First-principles data

Formula, Space group, Case, Method, Remark, Result
Cu2ZnSiS3Se, "Cm, #8", "(010) surface, 3.7 Å film", DFT-r2SCAN, -, surface energy σ 0.55 J m⁻²
rubidium sodium platinum arsenide RbNaPtAs2, "C2/c, #15", "neutral vacancy on the Na sublattice, 30-atom cell, from the pure elements", DFT-PBEsol, -, formation enthalpy 1.16 eV
Co-Pt compound Co4Pt, "I4/m, #87", "(110) surface, 4.0 Å film", DFT-PBEsol, -, N(E) within ~0.2 eV of EF 1.365 states/eV per atom; spin polarization around the Fermi energy -69.49 %; maximum atom-resolved spin moment 2.007 Bohr magnetons
Zr-Pt-Ga compound Zr4PtGa3, "Pmm2, #25", "Pd on the Pt site, 1 in 4", DFT-PBEsol, -, N(E) within ~0.4 eV of EF 0.749 states/eV per atom
ScHf4Rh5, P4/mmm, -, r2SCAN+SOC, -, N(E) within ~0.2 eV of EF 0.819 states/eV per atom
NbGeTe4, Cmc21, -, PBEsol+DMFT, -, largest long-lived d-shell local moment in the paramagnetic state 0.143 Bohr magnetons; largest equal-time local magnetic moment of any d shell 1.744 Bohr magnetons; ratio of the quasiparticle effective mass to the band mass 1.056
platinum silicide PtSi, "I4/mcm, #140", "(110) surface, 11.6 Å film", r2SCAN+SOC, doubtful: it includes the strain energy of another functional's geometry, surface energy σ 0.96 J m⁻²
Mg-Sc-Rh-Pd compound MgScRhPd, -, "slab model of the (110) surface, about 11 Å thick, with Li for the outermost Mg", HISS, -, work function Φ 3.81 eV
BaSrCaRuO6, "F-43m, #216", -, LDA (VWN), not the ground state, magnetic moment 0.14 μ_B/atom
Ti-Ir-Cu-Al compound TiIrCuAl, "F-43m, #216", "neutral Cu on the Al site, 32-atom cell", DFT-PBEsol, -, N(E) within ~0.4 eV of EF 0.672 states/eV per atom
Ru-Co-Ni-Al compound RuCo2Ni3Al6, "Pmm2, #25", -, DFT-HSE06, -, volume 12.0 Å3/atom
molybdenum platinum germanide Mo12PtGe3, "Pmmm, #47", "neutral vacancy on the Mo sublattice (site 3 of 5), 32-atom cell", DFT-r2SCAN, -, average outward displacement of the defect's nearest neighbors -0.025 Å; largest host-atom relaxation distance 0.137 Å